First-principles data

thallium bismuth telluride (TlBiTe2) [R3m], temperature: 300, bands: hse06, carriers: holes, doping: 19
functional: AMSET without the carriers' screening of phonons (r2SCAN's bands fitted to HSE06's, with spin-orbit coupling)
μ_p at 300 K from AMSET: 160 cm² V⁻¹ s⁻¹
second-best-axis μ_p at 300 K computed with AMSET: 200 cm² V⁻¹ s⁻¹
fraction of hole scattering due to polar phonons in the pure crystal at 300 K: 95 %
inverse hole lifetime due to polar phonons in the impurity-free crystal at 300 K: 46.5 per ps
hole drift mobility μ computed using AMSET at a carrier density of 10¹⁹ cm⁻³ and 300 K: 121 cm² V⁻¹ s⁻¹
AMSET electrical conductivity at 300 K for a hole concentration of 10¹⁹ cm⁻³: 194 S/cm

TiRe5O18 [P-3m1]
functional: r2SCAN
net spin moment: 0.00 μ_B/atom

La3Au3Sb4 [I-43d], temperature: 300, bands: hse06, carriers: electrons, doping: 19
functional: r2SCAN's bands fitted to HSE06's (with spin-orbit coupling)
HSE06 band gap of the underlying bands, including spin–orbit coupling: 0.77 eV

LuTaP2 [P63/mmc]
functional: r2SCAN
D_calc: 9.42 g/cm³
formation energy with respect to competing phases: 210 meV per atom
cohesive energy (E_coh): 5.97 eV/atom
density of states at the Fermi energy: 0.27 per eV per atom

Pa3Ge [Pm-3m]
functional: r2SCAN, intrinsic part, bands filled at 300 K
σ_SH (r2SCAN): 93 ħ/e S/cm
r2SCAN spin Hall conductivity with spin polarization parallel to the spin current: 0 ħ/e S/cm

BeAl4S7 [C2/m]
functional: DD-RSH-CAM
calculated energy by which the lowest direct gap exceeds the band gap with the DD-RSH-CAM functional: 0.00 eV

InWN2 [P-6m2], spin-orbit: if heavy
functional: Eliashberg theory (on r2SCAN's linear response, with PBEsol's spin-orbit correction)
r2SCAN superconducting coherence length in the clean limit, including any spin-orbit correction: 30 nm
spread of the SC gap Δ(k) over the FS (r2SCAN, incl. any SOC correction): 45 %
λ_ep⟨(ħω)²⟩ in r²SCAN, including any correction for spin–orbit coupling: 1479 meV²

SrSe3 [P4/n], temperature: 300
functional: r2SCAN+rVV10
lattice thermal conductivity κ_L in the c direction at 300 K from the phonon BTE with the r2SCAN functional: 1.12 W/mK